{"compound": "hexagonal Zr6FeSb2", "space_group": "P-62m", "method": "r2SCAN", "density of states at the Fermi level with spin-orbit coupling [per eV per atom]": 0.64}
{"compound": "V2SnC MAX phase", "space_group": "P63/mmc", "method": "r2SCAN", "density of states at the Fermi level with spin-orbit coupling [per eV per atom]": 0.56}
{"compound": "orthorhombic LaAuSn2", "space_group": "Immm", "method": "r2SCAN", "density of states at the Fermi level with spin-orbit coupling [per eV per atom]": 0.38}
{"compound": "Ag3Te", "space_group": "Pm-3m", "method": "r2SCAN", "density of states at the Fermi level with spin-orbit coupling [per eV per atom]": 0.20}
{"compound": "Y3Rh3In2Sn", "space_group": "Amm2", "method": "r2SCAN", "density of states at the Fermi level with spin-orbit coupling [per eV per atom]": 0.61}
{"compound": "hexagonal NbAuAl", "space_group": "P-6m2", "method": "r2SCAN", "density of states at the Fermi level with spin-orbit coupling [per eV per atom]": 0.66}
{"compound": "AgAuIn4", "space_group": "P4/mmm", "method": "r2SCAN", "density of states at the Fermi level with spin-orbit coupling [per eV per atom]": 0.33}
{"compound": "Sr2PdAu3Al4", "space_group": "P-4m2", "method": "r2SCAN", "density of states at the Fermi level with spin-orbit coupling [per eV per atom]": 0.45}
{"compound": "Fe2Ni9Sb", "space_group": "P4/mmm", "method": "r2SCAN", "density of states at the Fermi level with spin-orbit coupling [per eV per atom]": 0.55}
{"compound": "monoclinic Ba7IrAu3", "space_group": "Cm", "method": "r2SCAN", "density of states at the Fermi level with spin-orbit coupling [per eV per atom]": 0.56}
{"compound": "Ta6RhIr5", "space_group": "Immm", "method": "r2SCAN", "density of states at the Fermi level with spin-orbit coupling [per eV per atom]": 0.72, "cohesion energy calculated with SO coupling [eV per atom]": 7.49}
{"compound": "triclinic Pd2Pt4Sn", "space_group": "P1", "method": "r2SCAN", "density of states at the Fermi level with spin-orbit coupling [per eV per atom]": 0.88}